Calculated properties

Crystal; Symmetry; Case; Method; Remark; Result
diamond cubic silicon; Fd3̄m; N on a lattice site (N_{Si}), 1×10²⁰ cm⁻³ of defects in the +1 charge state, neglecting phonon-carrier scattering; HSE06 (partly with r2SCAN force constants) + T-matrix and Boltzmann transport; the same calculation in r2SCAN missed its lab check on dopants that give free carriers; "mean phonon-defect scattering rate (1 THz) 0.016 ns⁻¹; mean phonon-defect scattering rate (1.5 THz) 0.091 ns⁻¹; mean phonon-defect scattering rate (2 THz) 0.34 ns⁻¹; mean phonon-defect scattering rate (3 THz) 3.6 ns⁻¹; mean phonon-defect scattering rate (4 THz) 32 ns⁻¹; mean phonon-defect scattering rate (6 THz) 83 ns⁻¹"
the gas-phase dissociation Zn(CF3) → Zn + CF3; -; -; CCSD(T)//ωB97X-D3(BJ); not checked against measurements; bond dissociation energy at 0 K 0.76 eV
α-Al2O3; R-3c; Cl on O's site next to interstitial O, in its lowest form at each charge; DFT-HSE06; not checked against measurements; "relaxation volume (charge +1, Fermi level at the valence band top) 21.4 Å³; relaxation volume (charge +1, Fermi level at the conduction band bottom) 29.6 Å³; slope of the formation energy with tensile biaxial strain in the (001) plane (charge +1, Fermi level at the valence band top) -502 meV/%; slope of the formation energy with tensile strain under uniaxial stress along [100] (charge +1, Fermi level at the valence band top, minimum over orientations) -244 meV/%; slope of the formation energy with tensile strain under uniaxial stress along [100] (charge +1, Fermi level at the valence band top, maximum over orientations) -108 meV/%"
wurtzite aluminum nitride; P6₃mc; Zr replacing Al (Zr_{Al}), M_tot = 0 μ_B at q = +1, M_tot = 1 μ_B at q = 0; DD-r2SCAN; "the carrier changes its orbital on the way; from an extrapolated curve; such barriers missed their lab check, and real ones can be far lower"; classical capture barrier from the configuration-coordinate curves (electron capture at charge +1) 0.17 eV
SiFN(CH₃)₂* on Ni/Si-terminated NiSi(111); -; -; rev-vdW-DF2; "this method missed its lab check; the surface itself rearranges"; formation energy (against CH4(g), NH3(g), SiH4(g), HF(g) and H2(g)) -1.22 eV
polar o-phase (Pca21) Hf₀.₅Zr₀.₅O₂ (101) film with 8 layers of metal ions and vacuum on both sides; -; polar axis [001], Hf planes alternating with Zr planes, adsorbed Cl⁻ (positive face) and H⁺ (negative face), each at a coverage of 1 per 37 Å²; HSE06 on r2SCAN+rVV10 geometries; "not checked against measurements; sensitive to the arrangement of H; the k-mesh can miss a band edge"; "electron affinity (from the bulk band edge, polarization's positive face) 2.55 eV; electron affinity (from the bulk band edge, polarization's negative face) 1.09 eV"
Al-terminated RuAl(100) with one Ru atom 4.3 Å below the surface replaced by Ir; -; -; BEEF-vdW on rescaled rev-vdW-DF2 geometries; "the same calculation in rev-vdW-DF2 missed its lab check on pure metals; run without spin, though it may be magnetic"; substitution energy (Ir taken from solid Ir, Ru returned to solid Ru) -0.81 eV
reaction W(N(CH3)2)* + O* → W(CH3NCH2)* + OH* on W(110); -; -; optB88-vdW//rev-vdW-DF2; this method puts whole depositions too far uphill; reaction energy (each species adsorbed separately) 0.69 eV
dissociative electron capture by gaseous Hf(O)H to give HfO⁻ and atomic hydrogen; -; -; CCSD(T)//ωB97X-D3(BJ); not checked against measurements; thermochemical threshold energy at 0 K 1.50 eV
P6₃mc phase of GaN with 1.39% of its gallium atoms replaced by tin (6.1×10²⁰ cm⁻³); -; neutral dopants arranged periodically, fixed undoped r2SCAN cell, without spin-orbit interaction; DFT-r2SCAN; not checked against measurements; "Fermi level above the conduction band edge (undoped host with as many electrons in rigid bands) 0.968 eV; density of states at the Fermi level (undoped host with as many electrons in rigid bands) 1.3e+21 per eV per cm³"
As on Se's site in free-standing monolayer InSe; -; -; r2SCAN+rVV10; -; most stable charge with Fermi level in mid gap -1 e
*HCO → *CO + *H on the N/Ti-terminated TiN(100) facet; -; -; optB88-vdW//rev-vdW-DF2; the same calculation in rev-vdW-DF2 missed its lab check; activation barrier from the adsorbed reactant 0.51 eV
Langmuir–Hinshelwood step SiCH₃* + H* → CH₄* + Si* on Si-terminated tetragonal MoSi₂(112); -; -; harmonic transition-state theory on optB88-vdW//rev-vdW-DF2; "the same calculation in rev-vdW-DF2 missed its lab check on barriers; the surface itself rearranges"; "log10 of the forward rate constant in s⁻¹ (200 °C, per site at unit coverages) -9.8; log10 of the forward rate constant in s⁻¹ (300 °C, per site at unit coverages) -5.7; log10 of the forward rate constant in s⁻¹ (400 °C, per site at unit coverages) -2.8; log10 of the backward rate constant in s⁻¹ (300 °C, per site at unit coverages) -5.2"
lone iridium adatom at a B step on Ir(111) whose edge has aluminum in every second site; -; -; r2SCAN+rVV10; "the adatom is metastable, as it's lower once it enters or rearranges the surface; the added element's arrangement is assumed"; "distance to the nearest Ir atom (at the step's foot) 2.45 Å; Bader charge (at the step's foot) -0.54 e; magnitude of its Hirshfeld spin moment (at the step's foot) 0.08 μB"
amorphous InGaZnO4 (cooled at 3 K/ps); -; "O atom (of a hydroxyl; neighbours Ga at 2.00 Å (which has 5 O), In at 2.17 Å (6 O); H at 0.987 Å; 0.99 Å from the defect) at interstitial H (charge -1; as a hydroxyl; nearest metals Ga at 2.4 Å, In at 2.5 Å, In at 2.8 Å, In at 3.2 Å and Zn at 3.3 Å)"; LAK on r2SCAN geometries; "such values missed their lab check; a learned potential made the glass; it may ionize in a larger cell; metals trap two of the electrons, and in HSE06 such forms are almost never as stable as charge +1; includes a lasting rearrangement of the glass; the sign means little, as η is near 1"; "quadrupole coupling C_Q of ¹⁷O -5.18 MHz; field-gradient asymmetry η 0.91"
gaseous CHF2CHF2; -; name: 1,1,2,2-tetrafluoroethane; r2SCAN-D4//ωB97X-D3(BJ); -; adiabatic ionization energy 11.04 eV
a-HfO₂ with an OH site density of 6.7 sites/nm²; -; "reaction Hf(NMe2)4 → HfC8H24N4(H)* (in which the surface's O-H bond parts, with what it took from the surface in brackets; Hf(NMe2)4 = tetrakis(dimethylamido)hafnium) at a full inhibitor layer of bis(dimethylamino)dimethylsilane (bound by SiMe2(NMe2)2 + H* → SiC4H12N* + C2H7N; 1.7 per nm²), 1.19 nm² surface unit cell, gas-phase pressure of 10 Pa"; transition-state theory on rev-vdW-DF2//r2SCAN+rVV10; "not checked against measurements; one patch of a glass that a learned potential made; with estimated vibrations"; log10 of the rate constant of the reaction from the adsorbed state in s⁻¹ (250 °C) 3.4
the reaction CH2CCCCH2* → CH2CC* + CH2C* on Ru/Si-terminated CsCl-type RuSi(110); -; -; harmonic transition-state theory on RPBE//rev-vdW-DF2; -; "log10 of the forward rate constant in s⁻¹ (200 °C) 6.8; log10 of the forward rate constant in s⁻¹ (300 °C) 8.0; log10 of the forward rate constant in s⁻¹ (400 °C) 8.9; log10 of the backward rate constant in s⁻¹ (300 °C, per site at unit coverages) 4.3; log10 of the reaction probability per collision from the gas (300 °C) -3.8"
amorphous oxide with a metal composition of In:Ga:Zn = 1:2:1; -; "O atom (bonded to 1 In, 1 Ga and 1 Zn; 2.99 Å from the defect) at an O vacancy holding two H (charge 0; as two H on metals; the missing O was bonded to 1 Ga and 3 Zn; nearest metals Zn at 1.7 Å, Zn at 1.9 Å, Zn at 1.9 Å, Ga at 2.4 Å and In at 3.5 Å)"; LAK on r2SCAN geometries; "such values missed their lab check; a learned potential made the glass; includes a lasting rearrangement of the glass"; quadrupole coupling C_Q of ¹⁷O 4.47 MHz
Sr_Hf at the 180° domain wall on (010) in polar orthorhombic Hf₀.₅Zr₀.₅O₂ (space group Pca2_1); -; cation-ordered (planes alternating along c), tetragonal pattern and polar-layer alignment preserved, q = -2 defect at (0, 0, 0) referred to the nonpolar parent cell, 53 Å² of boundary per defect; r2SCAN+rVV10; "not checked against measurements; the wall slides freely from some places; the wall is held partway through a step, so it depends on the defects' spacing; uncorrected for its images' field, which can attract the wall"; binding energy to the wall (positive if they attract) 0.202 eV
germanium-I; -; Ir on a lattice site (Ir_{Ge}), M_tot = 1 μ_B at q = 0, M_tot = 0 μ_B at q = -1; DFT-r2SCAN; "the spin is unsure; one charge would lose its carrier to a band; such values missed their lab check"; relaxation energy (charge 0, from the geometry of charge -1) 0.20 eV
alpha-quartz SiO2; P3221; As on Si's site next to interstitial H, charge -1, spin 1/2, about C1 symmetry, nucleus: O with 1 H at 0.97 Å and 1 Si at 1.60 Å, 3.01 Å from the atom with the most spin; r2SCAN on HSE06 geometries; this charge is never the stable one; "quadrupole coupling eQVzz/h of ¹⁷O -7.17 MHz; net spin on the atom (in its Voronoi cell) 0.018 electrons"
tetragonal dimolybdenum nitride; -; -; r2SCAN+rVV10//rev-vdW-DF2; "not checked against measurements; has imaginary modes"; "harmonic free energy of formation at 200 °C (from solid Mo and N2 gas at 1 bar) -0.249 eV/atom; harmonic free energy of formation at 300 °C (from solid Mo and N2 gas at 1 bar) -0.224 eV/atom; harmonic free energy of formation at 400 °C (from solid Mo and N2 gas at 1 bar) -0.199 eV/atom"
polar orthorhombic ZrO₂ (space group 29) with a cation-site Ti fraction of 6.25%; -; epitaxially strained to the (111) plane of the polar phase at -3% biaxial strain, in its own lowest-energy orientation, single Zr₃₀Ti₂O₆₄ SQS; DFT-r2SCAN; not checked against measurements; energy relative to the polar Pca21 film -0.9 meV per formula unit